At the HSE06@PBE level, GeSi3 [Cm] (+1.5% [100] uniaxial strain) shows a computed direct gap Eg,dir of 1.286 eV. At the DFT (PBE) level, AuInO [Cmme] shows an atomic volume of 21.5 A^3/atom. At the DFT (PBEsol) level, AlGa2InO6 [Cm] (biaxially strained by +1.5% in the (010) plane, cell otherwise fixed) shows an E_strain of 5.130 meV/atom and a mean in-plane stress (negative in compression) of 5.276 GPa. According to DFT (r2SCAN), γ-Ca2SiO4 [Pnma] (-4.5% biaxial strain in the (001) plane) has a maximum first-shell bond length around silicon of 1.648 Å and a (001) out-of-plane strain of 3.433 %. At the PET-OMat-S (machine-learned potential) level, Ag3Pt [Pm-3m] (on the lattice of Ag3In) shows a longitudinal sound velocity vl (polycrystalline) of 2.770 km/s, a shear sound speed (polycrystalline) of 1.352 km/s and a Debye temperature from elastic constants of 169.5 K. At the LAK level, PbSiGe2 [P-4m2] shows an atomic volume of 27.3 A^3/atom. According to DFT (PBEsol), Mn3Li3SbO8 [C2/m] ((001) in-plane biaxial strain of +1.2%) has an atomic volume of 10.6 A^3/atom. According to DFT (PBEsol), HfZrCN [R3m] has an atomic volume of 12.0 A^3/atom. At the HSE06@PBE level, Li3SiC2 [Imm2] shows a computed direct gap Eg,dir of 1.989 eV. At the MACE-MPA-0 (machine-learned potential) level, Pt3Ru5 [P-6m2] ((0001) in-plane biaxial strain of +1%) shows an E_strain of 5.450 meV/atom and a mean in-plane stress (negative in compression) of 5.834 GPa. At the optB88-vdW level, WN [P63/mmc] shows an E_form of -0.39 eV/atom. Experiment gives WN (δ, WC-type, P-6m2) a formation enthalpy of -24.5 kJ/mol, or -0.127 eV/atom (298 K). At the CHGNet 0.3.0 (machine-learned potential) level, NbTa2VO8 [Cmmm] ((010) in-plane biaxial strain of -1%) shows an atomic volume of 11.9 A^3/atom. According to DFT (PBEsol), Cd2PI [P3m1] has a lowest q = 0 optical phonon frequency ν_opt (minus sign if imaginary) of 29.83 cm^-1. At the hybrid DFT (HSE06) level, SnTiBa2O6 [P4/mmm] (+3% [100] uniaxial strain) shows a computed direct gap Eg,dir of 4.209 eV. According to DFT (r2SCAN), niobium iron antimonide half-Heusler ([001], [110] shear strain component = +4.5%) has an E_strain of 7.901 meV/atom and a shear stress τ of 3.244 GPa. At the DFT (r2SCAN) level, Mo2S3Se [P3m1] (+1.2% shear strain between [11-20] and [0001]) shows a hole effective mass (harmonic mean over directions) of 0.742 m_0.